First-principles data

[r2SCAN+rVV10] RbAg in Fm3̄m, No. 225: calculated lowest direct bandgap = 1.25 eV
[r2SCANh] BC₈N in R3m, No. 160: calculated lowest direct bandgap = 6.21 eV, mass density = 3.54 g cm⁻³, E_compound − E_competing phases = 178 meV/atom
[DFT-HSE06] KNaS in P4/nmm: calculated lowest direct bandgap = 3.54 eV
[r2SCAN+rVV10] GaV2Cl7 in R-3: calculated lowest direct bandgap = 2.33 eV
[DFT-HSE06] RbK5O3 in I-4m2: calculated lowest direct bandgap = 1.80 eV
[r2SCAN+U] Cs₃V₇O₁₆ in R3m, No. 160: calculated lowest direct bandgap = 0.57 eV
[DFT-HSE06] Cs₃LaF₆ in P2₁/c, No. 14: calculated lowest direct bandgap = 7.91 eV
[DFT-HSE06] Ba3CdHf4O12 in Amm2: calculated lowest direct bandgap = 4.56 eV, mass density = 8.45 g cm⁻³
[DFT-HSE06] K₂Cu₂NiO₄ in C2/m, No. 12: calculated lowest direct bandgap = 2.67 eV
[r2SCANh] titanium dioxide (TiO₂) in Pnma, No. 62: calculated lowest direct bandgap = 4.70 eV, mass density = 2.72 g cm⁻³, E_compound − E_competing phases = 69 meV/atom [measured: TiO2 (anatase, I41/amd): smallest direct gap = 3.5 eV; TiO2 (rutile, P42/mnm): density = 4.25 g/cm³ (synthetic)]
[DFT-HSE06] Pb2HgF6 in P-62m: calculated lowest direct bandgap = 4.32 eV
[DFT-HSE06] Al₂SiCN₂ in P6₃mc, No. 186: calculated lowest direct bandgap = 5.17 eV
[r2SCANh] ZnBeGe₂N₄ in P4̄2m, No. 111: calculated lowest direct bandgap = 3.45 eV, mass density = 5.64 g cm⁻³, E_compound − E_competing phases = 68 meV/atom
[DFT-HSE06] Cs2LiYBi2 in P42/nmc: calculated lowest direct bandgap = 1.85 eV
[DFT-PBE] Rb5Ag2F8 in Immm: calculated lowest direct bandgap = 0.68 eV
[DFT-HSE06] BiCdS2Cl in Pnma: calculated lowest direct bandgap = 2.79 eV